Within r2SCAN, a Sn_Mg center in hcp magnesium metal (#194) (1 in every 36 substituted) is found to have a mean distance between the dopant and its 12 nearest neighbours of 3.175 angstrom and an atomic volume change ΔΩ/Ω0 of 0.116 %. Within HSE06, orthorhombic magnesium lead tin selenide (MgPb₂Sn₂Se₅) (#44) is found to have a computed E_gap of 0.41 eV. The (010) surface of monoclinic potassium tetrafluoromanganate(III) (#14) (7.7 Å slab) was studied in HSE06, where its mean NN distance equals 1.960 angstrom, its film thickness (nucleus to nucleus) equals 7.188 angstrom and its minimum nearest-neighbour distance equals 1.796 angstrom. Within EV93, a Pd_Sb⁰ center in cubic palladium copper antimonide (PdCu₄Sb) (#216) (24-atom host supercell) is found to have a near-Fermi-level density of states (DOS, window half-width ≈ 0.4 eV) of 0.414 states/eV per atom. An Al_Pt center in tetragonal Fe-Co-Pt compound Fe₆CoPt (#139) (1 in every 4 substituted) was studied in PBEsol, where its a-axis lattice constant equals 5.726 angstrom, its cell parameter along the c axis equals 5.718 angstrom, its mean distance between the dopant and its 8 nearest neighbours equals 2.453 angstrom and its atomic volume change ΔΩ/Ω0 equals -1.263 %. tetragonal Ga₂PBi (#122) was studied in HISS, where its computed minimum direct band gap equals 0.765 eV. Within MACE-MPA-0+D3(BJ) (machine-learned potential), tetragonal indium(III) arsenate (#141) is found to have an E_form of -1.56 eV atom⁻¹. Experimentally, InAsO4 (phase not stated) has a formation enthalpy of -233.8 kcal/mol (298 K). Within PBEsol, a Zn_Ag center in alpha′-Ag₃In (#221) (1 in every 24 substituted) (remark: doubtful) is found to have a near-Fermi-level density of states (DOS, window half-width ≈ 0.4 eV) of 0.301 states/eV per atom. Within PBEsol, a Pd_Ga⁰ center (next to 3 Ga and 2 Pd) in tetragonal Ba-Pd-Ga compound BaPdGa₆ (#123) (32-atom host supercell) is found to have a near-Fermi-level density of states (DOS, window half-width ≈ 0.4 eV) of 0.359 states/eV per atom. The (010) surface of Ba2Y2O5 (C2/m) (4.3 Å film) was studied in HSE12, where its IP equals 4.67 eV. An As_Mn center in tetragonal manganese mononitride (#139) (1 in every 16 substituted) was studied in PBEsol, where its near-Fermi-level density of states (DOS, window half-width ≈ 0.4 eV) equals 0.546 states/eV per atom, its near-EF spin polarization equals -2.01 %, its total spin magnetic moment of the cell equals 3.084 Bohr magnetons and its highest spin moment of any atom equals 2.810 Bohr magnetons. The (100) surface of orthorhombic SrZnOTe (#36) (10.6 Å slab) was studied in r2SCAN+rVV10 (remark: doubtful: it includes the strain energy of another functional's geometry), where its specific surface energy equals 0.65 J/m^2.